the reaction Ni(iPr-dad)* → Ni* + iPr-dad* on Al-terminated NiAl(100), iPr-dad: 1,4-diisopropyl-1,4-diazabutadiene
functional: optB88-vdW//rev-vdW-DF2
remark: this method puts whole depositions too far uphill
surface reaction energy ΔE, each adsorbate in its own cell: -0.47 eV

RuF(ads) → Ru(ads) + F(ads) on mixed Al/Ru-terminated RuAl(110)
functional: RPBE//rev-vdW-DF2
remark: this method puts whole depositions too far uphill
surface reaction energy ΔE, each adsorbate in its own cell: 0.47 eV

reaction Ti(N(CH3)2)Cl2* → Ti(N(CH3)2)Cl* + Cl* on Si/Ti-terminated Ti5Si3(0001)
functional: RPBE//rev-vdW-DF2
remark: this method puts whole depositions too far uphill; the program warned about an electronic state
surface reaction energy ΔE, each adsorbate in its own cell: -0.33 eV

elementary step Hf(NH)I4* → HfI4* + NH* on HfN(100) with mixed Hf/N termination
functional: r²SCAN+rVV10//rev-vdW-DF2
remark: this method puts whole depositions too far uphill
surface reaction energy ΔE, each adsorbate in its own cell: 0.78 eV

the reaction (EtCp)* → cyclo[C(CHCH3)CHCHCHCH]* + H* on Al-terminated Ni2Al3(10-11)
functional: rev-vdW-DF2
remark: not checked against measurements
surface reaction energy ΔE, each adsorbate in its own cell: -0.30 eV

a-SiC:H with 42 at.% H (modeled as Si40C44H60), reaction Si-C + H2S → Si-SH + H-C of one molecule with one Si-C bond, lowest-lying among such bonds considered
functional: r²SCAN+rVV10
remark: this method missed its lab check on reaction energies; the glass is a bond-switching model
net reaction energy E_rxn (reference: molecule in vacuum and empty glass matrix, negative values favorable): -1.10 eV

SiCl2F* dissociation to SiCl2* + F* over Si-terminated HfSi(210) (lattice constants b < c < a)
functional: optB88-vdW//rev-vdW-DF2
remark: not checked against measurements
surface reaction energy ΔE, each adsorbate in its own cell: -0.01 eV

formation of NH2* and H* from NH3* on the Ru(10-15) slab with Cp preadsorbed at a surface density of 1.8 nm⁻², surface cell area 1.69 nm²
functional: RPBE//rev-vdW-DF2
remark: not checked against measurements
surface reaction energy ΔE, each adsorbate in its own cell: -0.70 eV

bare (1-102) surface of α-Al2O3, etch step *Al + *OH + HF(g) → *Al-F + H2O(g) (HF turning OH into H2O; once the site has reacted with 1 HF), 1.22 nm² surface cell
functional: RPBE//r²SCAN+rVV10
remark: not checked against measurements; other bonds change too
reaction energy ΔE at the most favourable site found (isolated reactants to isolated products): -0.06 eV

a-As2Se3, reaction As-Se + H2 → As-H + H-Se of one molecule with one As-Se bond, for one 2.44 Å As–Se bond chosen for its low-energy transition state, attacked As coordinated by 3 Se, leaving Se by 2 As, As–Se–As angle 84°
functional: PBE0-D3(BJ) on r²SCAN+rVV10 geometries
remark: the same calculation in r2SCAN+rVV10 missed its lab check on reaction energies; a learned potential made the glass
net reaction energy E_rxn (reference: molecule in vacuum and empty glass matrix, negative values favorable): 0.14 eV

bond scission in SiH2Cl2* yielding SiH2Cl* + Cl* on Si-terminated NbSi2(10-12) after adsorption of an additional 13.7 Si atoms nm⁻², surface cell area 1.53 nm²
functional: rev-vdW-DF2
remark: not checked against measurements; the surface itself rearranges; the layer has a lower arrangement that the search missed
surface reaction energy ΔE, each adsorbate in its own cell: -0.93 eV

Al(CH3)Cl2(a) → AlCl2(a) + CH3(a) on the cobalt (0001) surface
functional: r²SCAN+rVV10//rev-vdW-DF2
remark: this method puts whole depositions too far uphill; a bond is so stretched that an adsorbate may be little more than its pieces
surface reaction energy ΔE, each adsorbate in its own cell: 0.07 eV

NH2/OH/NH-terminated a-Si2N2O (1.7, 3.4 and 3.4 groups/nm², respectively), etch step (*NH)2(*O)Si(OH) + H2O(g) → (*NH)(*O)Si(OH)2 + *NH2 (H2O breaking the Si-N back bond, with a neighbouring group of the surface as the proton's relay), Si site with initial bond lengths Si-O 1.62, 1.66 Å and Si-N 1.70, 1.73 Å, breaking the 1.73 Å bond, 1.18 nm² cell
functional: rev-vdW-DF2//r²SCAN+rVV10
remark: not checked against measurements; its edge-sharing tetrahedra may be unusually reactive; one patch of a glass that a learned potential made; one site of one small amorphous model; the surface is metastable, as it has a lower form
product energy relative to the separated reactants: -0.66 eV

amorphous SiO2 with 1.4 free OH per nm², etch step (*O)2SiF2 + HF(g) → (*O)SiF3 + *OH (HF breaking the Si-O back bond, with a neighbouring group of the surface as the proton's relay; once the site has reacted with 1 HF), at the Si that starts bonded to F at 1.58, F at 1.58, O at 1.59 and O at 1.61 Å, whose 1.61 Å bond breaks, 1.45 nm² cell
functional: HSE06-D3(BJ)//r²SCAN+rVV10 with a ωB97M-V cluster correction
remark: not checked against measurements; one patch of a glass that a learned potential made; one site of one small amorphous model; other bonds change too; the surface is metastable, as it has a lower form
product energy relative to the separated reactants: -0.84 eV

(Cp)* → CHCHCHCHCH* step on the Pt(111) surface
functional: rev-vdW-DF2
remark: not checked against measurements
surface reaction energy ΔE, each adsorbate in its own cell: 0.36 eV

elementary step SiHCH3* → CH3* + SiH* on CoSi2(110) with mixed Co/Si termination
functional: r²SCAN+rVV10//rev-vdW-DF2
remark: not checked against measurements
surface reaction energy ΔE, each adsorbate in its own cell: -0.13 eV

reaction Ni(dmap)2* + H* → Ni(dmap)* + Hdmap* on Ni/Si-terminated NiSi(010) (axes b < a < c), Hdmap: 1-dimethylamino-2-propanol, dmap: 1-dimethylamino-2-propoxide
functional: r²SCAN+rVV10//rev-vdW-DF2
remark: this method puts whole depositions too far uphill
surface reaction energy ΔE, each adsorbate in its own cell: -0.94 eV

H-terminated Ge(110) with one H per top-layer Ge atom, etch step (*Ge)GeF3 + F(g) → *Ge• + GeF4(g) (F• breaking the last Ge-Ge back bond; once the site has reacted with 2 HF), 1.36 nm² surface cell
functional: RPBE//r²SCAN+rVV10
remark: not checked against measurements
energy of reaction between the separated reactants and the separated products: -4.29 eV
energy of reaction from the isolated reactants to the adsorbed products, without desorption: -4.03 eV
reaction energy of the product desorption step: -0.26 eV

the reaction Ti(CH3)Cl3* + SiCl3* → Ti(CH3)Cl2* + SiCl4* on Si-terminated C49-TiSi2(021) (axes a < c < b)
functional: r²SCAN+rVV10//rev-vdW-DF2
remark: this method puts whole depositions too far uphill; an adsorbed state has a lower form, perhaps behind a barrier; the surface itself rearranges
surface reaction energy ΔE, each adsorbate in its own cell: -0.31 eV

NiCl2 (10-14) surface, ligand transfer Cl* + Zn(CH3)2 → CH3* + ZnCl(CH3), which hands CH3 to a top Ni atom (originally bonded to 5 Cl), 1.44 nm² surface cell
functional: rev-vdW-DF2//r²SCAN+rVV10
remark: not checked against measurements; its electronic state is in doubt; the product has a lower form
energy of reaction between the separated reactants and the separated products: 0.33 eV

silicon (100)-(2×1) with a single fluorine on each dimer atom, etch step (*Si)2(*SiF)SiF + F(g) → (*Si)(*SiF)SiF2 + *Si• (F• breaking the Si-Si back bond; biaxially strained by -2%), 1.14 nm² surface cell
functional: r²SCAN+rVV10
remark: not checked against measurements; its electronic state is in doubt
reaction energy relative to the separated reactants: -3.74 eV
energy of reaction at the most stable site found, referenced to the separated reactants: -3.76 eV

clean InP(110), reaction Sb (adatom) + P (top layer) → Sb (top layer) + P (adatom) (an adatom's exchange into the top layer), 1.47 nm² cell
functional: r²SCAN+rVV10
remark: not checked against measurements
reaction energy: 0.60 eV

amorphous Si3N4 with 4.3 NH2 and 4.3 NH per nm², etch step (*N)SiF3 + HF(g) + H2O(g) → *NH + H2O(g) + SiF4(g) (HF breaking the last Si-N back bond, with H2O as the proton's relay; once the site has reacted with 2 HF), at the Si that starts bonded to F at 1.58, F at 1.58, F at 1.58 and N at 1.67 Å, whose 1.67 Å bond breaks, 1.16 nm² cell
functional: r²SCAN+rVV10
remark: not checked against measurements; its edge-sharing tetrahedra may be unusually reactive; one patch of a glass that a learned potential made; one site of one small amorphous model; the surface is metastable, as it has a lower form
net energy change from isolated reactants to isolated products: -0.14 eV
ΔE_rxn from isolated reactants to adsorbed products (before desorption): -1.06 eV
energy change on desorption of both gaseous product molecules: 0.93 eV

amorphous InGaZnO4 with 6.9 OH per nm², reaction O-H* + O-GaEt2* → (O)2GaEt* + C2H6 (later ligand exchange; following O-H* + GaEt3 → O-GaEt2* + C2H6; the grafted Ga is bonded to two O of the surface), 1.16 nm² cell
functional: r²SCAN+rVV10
remark: not checked against measurements; one patch of a glass that a learned potential made
reaction energy to the separated products: 0.01 eV
ΔE_rxn (adsorbed products, before desorption): 0.88 eV

elementary step Al(CH3)2Cl(ads) + ZrCl4(ads) → Al(CH3)2Cl2(ads) + ZrCl3(ads) on Al-terminated D0_23 ZrAl3(110)
functional: optB88-vdW//rev-vdW-DF2
remark: this method puts whole depositions too far uphill
surface reaction energy ΔE, each adsorbate in its own cell: 0.73 eV

a-Y2O3, reaction Y-O + H2 → Y-H + H-O of one molecule with one Y-O bond, for one 2.29 Å Y–O bond chosen for its low-energy transition state, attacked Y coordinated by 6 O, leaving O by 3 Y, Y–O–Y angles 104° and 151° to that bond
functional: r²SCAN on r²SCAN+rVV10 geometries
remark: the same calculation in r2SCAN+rVV10 missed its lab check on reaction energies; a learned potential made the glass; other bonds change too; the search is unsure in glasses with a metal; the attacked bond doesn't fully break
net reaction energy E_rxn (reference: molecule in vacuum and empty glass matrix, negative values favorable): 0.08 eV

Ta(CO)2* → Ta(CO)* + CO* on TaN(10-11) (ε phase, N-term.)
functional: optB88-vdW//rev-vdW-DF2
remark: this method puts whole depositions too far uphill
surface reaction energy ΔE, each adsorbate in its own cell: 0.81 eV

AlH2I* → AlH2* + I* step on the (101) face of Al/Cu-terminated θ-CuAl2
functional: r²SCAN+rVV10//rev-vdW-DF2
remark: this method puts whole depositions too far uphill
surface reaction energy ΔE, each adsorbate in its own cell: -0.21 eV

CH2ICH* → CH2CH* + I* on W(110)
functional: optB88-vdW//rev-vdW-DF2
remark: not checked against measurements
surface reaction energy ΔE, each adsorbate in its own cell: -2.38 eV

the reaction CH2CCHC* → CHCCHC* + H* on Ir(100)
functional: r²SCAN+rVV10//rev-vdW-DF2
remark: not checked against measurements
surface reaction energy ΔE, each adsorbate in its own cell: -0.70 eV

a-GeS2, reaction Ge-S + H2 → Ge-H + H-S of one molecule with one Ge-S bond, averaged over 3 representative bonds
functional: PBE0-D3(BJ) on r²SCAN+rVV10 geometries
remark: the same calculation in r2SCAN+rVV10 missed its lab check on reaction energies; a learned potential made the glass
net reaction energy E_rxn (reference: molecule in vacuum and empty glass matrix, negative values favorable): 0.31 eV

H-terminated Si0.25Ge0.75(001)-(2×1) apart from the reaction site, pseudomorphically strained to Si (−3.0%), reaction Cl* + H* → HCl(g) (recombinative desorption) at neighbouring atoms of two dimers in one row (Si-Cl and Si-H), 2.36 nm² surface cell
functional: r²SCAN+rVV10
remark: not checked against measurements; one random arrangement of the alloy
reaction energy to the separated products: 3.24 eV